First-principles data

compound, symmetry, case, theory, result, expt.
Pd2PtCd2Se8, C2/m, -, DFT-r2SCAN, density 6.875 g/cm³; mean distance to the nearest neighbour 2.536 Å; lattice constant a 12.42 Å; lattice constant b 7.595 Å; lattice constant c 6.634 Å; β of the conventional cell 102.5 °, -
CaSiS₃, "Pm3̄m, cubic", -, r²SCAN+D3(BJ)-ATM, formation energy -0.98 eV/atom, -
Sr3V2O8, R-3m, "+1.5% uniaxial strain along [1-100], other dimensions held", DFT-r2SCAN, "energy relative to the unstrained cell 0.989 meV/atom; uniaxial stress, positive in tension 1.808 GPa", -
SnO2, P-3m1, -, DFT-HSE06, calculated band gap 3.53 eV, SnO2 (P42/mnm): band gap 3.6 eV (bulk)
C₄H₃N₃, "Pc, monoclinic", P = 1.5 GPa, HSE06+D3(BJ), lowest optical phonon at the zone centre (negative if imaginary) 74.00 cm⁻¹, -
GaBPAs, "R3m, rhombohedral", "+2.4% (0001) biaxial strain, out-of-plane dimension fixed", optB88-vdW, "energy relative to the unstrained cell 13.43 meV/atom; mean in-plane stress, positive in tension 4.760 GPa", -
Li₅HCl₄, "I4/mmm, tetragonal", -, AM05, calculated band gap 4.67 eV, -
moissanite-6H (SiC), -, -, DFT (LDA), calculated smallest direct gap 3.095 eV, "SiC (cubic, F-43m): smallest direct gap 6.0 eV (300 K)"
C₁₀H₁₆N₂O₈Pd, "P1, triclinic", P = 1.5 GPa, GW (G₀W₀@r²SCAN), calculated smallest direct gap 5.450 eV, -
CaYIr₂Ga, "Imm2, orthorhombic", -, DFT-PBEsol, lowest optical phonon at the zone centre (negative if imaginary) 90.84 cm⁻¹, -
TiSi₃NbC₅, "P3m1, trigonal", -, LAK, density of states within about 0.2 eV of the Fermi level 0.282 states/eV per atom, -
W₂Mo₂S₂Te₅Se, "Cm, monoclinic", (001)-plane biaxial strain: +1.5%, HSE06+D3, longest distance from W to its first shell of neighbours 2.716 Å; strain normal to the (001) plane -1.027 %, -